Simulation summary

At the LAK on r2SCAN geometries level, an O atom (neighbours Ga at 1.86 Å (which has 5 O), In at 2.09 Å (5 O), In at 2.12 Å (5 O); 3.39 Å from the defect) at an O vacancy holding one H (charge -1; as H on metal; the missing O was bonded to 3 In and 1 Zn; nearest metals Zn at 1.6 Å, In at 2.0 Å, In at 2.3 Å, In at 2.5 Å and Ga at 3.6 Å) in InGaZnO₄ with an amorphous structure (remark: such values missed their lab check; a learned potential made the glass; metals trap two of the electrons, and in HSE06 such forms are almost never as stable as charge +1; the sign means little, as η is near 1) shows a NQCC C_Q for ¹⁷O of -3.61 MHz and an EFG asymmetry parameter η of 0.96.
At the r2SCAN on HSE06 geometries level, the Si–vacancy complex (SiGa–VGa) in monoclinic gallium oxide (charge -1, spin 1/2, on the Ga site with 4 O at a mean 1.84 Å and the Ga site with 4 O at a mean 1.84 Å, about Cs symmetry, nucleus: O with 3 Ga at 1.84 to 1.95 Å, 2.47 Å from the atom with the most spin) (remark: this charge is never the stable one) shows a nuclear quadrupole coupling constant of ¹⁷O of 5.61 MHz and a N↑ − N↓ in the atom's Voronoi cell of 0.051 electrons.
At the optB88-vdW//rev-vdW-DF2 level, Si2H6 adsorbed on Si-terminated C49-TiSi2(021) (axes a < c < b) (remark: the same calculation in rev-vdW-DF2 missed its lab check on binding energies) shows a harmonic ΔG_ads at 200 °C, 10 Pa of 0.77 eV, a harmonic ΔG_ads at 300 °C, 10 Pa of 1.00 eV and a harmonic ΔG_ads at 400 °C, 10 Pa of 1.23 eV.
At the ωB97M-V//ωB97X-D3(BJ) level, the gas-phase dissociative ionization e⁻ + In(NMe2)3 → In(NMe2)2 + NMe2⁺ + 2 e⁻ (remark: not checked against measurements; a ground state's spin is unsure; the ion is taken intact, though it has a lower isomer) shows a reaction threshold energy from thermochemistry at 0 K of 11.19 eV.
According to rev-vdW-DF2//r2SCAN+rVV10, the removal of one surface atom as GaCl3(g) on GaAs(110) + 17.7 Cl/nm² (adsorbed on the bare surface) (A = 1.35 nm² per surface cell) (remark: not checked against measurements; a rebuilt layer, which a real surface needn't reach; an upper bound) has a removal energy of the most easily removed site found, with surface species providing any ligands of 0.83 eV.
According to ωB97M-V//ωB97X-D3(BJ), the ionizing electron–LaBr₂(NH₂) collision producing LaBr₂ + NH₂⁺ + 2e in the gas phase (remark: not checked against measurements) has a reaction threshold energy from thermochemistry at 0 K of 15.46 eV.
According to PBEsol on HSE06 geometries, C on Si's site next to F on O's site in alpha-quartz SiO2 (P3221) (charge 0, spin 1/2, about C1 symmetry, nucleus: F with 1 Si at 1.58 Å, part of the defect, 2.85 Å from the atom with the most spin) (remark: in a test radical the isotropic part was over 25% off the all-electron value) has an a_iso(¹⁹F) of 34.4 MHz and an anisotropic ¹⁹F hyperfine constant b (A∥ = a + 2b) of 2.51 MHz.
At the r2SCAN level, interstitial O in amorphous In-Ga-Zn oxide (In:Ga:Zn = 5:1:6) (charge -1, with O bonded to Zn at 1.99 Å, Zn at 2.00 Å, In at 2.22 Å, In at 2.50 Å) (remark: a learned potential made the glass) shows a Bader charge on that O atom of -1.13 e.